DFT results

[r2SCAN meta-GGA] Y2Pd5Zn5 (Pmmm): imaginary part of the dielectric constant due to interband transitions at 3 eV = 8.8, imaginary part of the dielectric constant due to interband transitions at 5 eV = 5.9
[r2SCAN meta-GGA] calcium gold silicide (Ca₄Au₃Si) (Pmm2): imaginary part of the dielectric constant due to interband transitions at 3 eV = 8.2, imaginary part of the dielectric constant due to interband transitions at 5 eV = 5.4
[r2SCAN meta-GGA] intermetallic Mo₂Fe (I4/mcm): imaginary part of the dielectric constant due to interband transitions at 3 eV = 30, imaginary part of the dielectric constant due to interband transitions at 5 eV = 12
[r2SCAN meta-GGA] calcium nickel boride (CaNi₃B₂) (P6₄22): imaginary part of the dielectric constant due to interband transitions at 3 eV = 9.4, imaginary part of the dielectric constant due to interband transitions at 5 eV = 8.0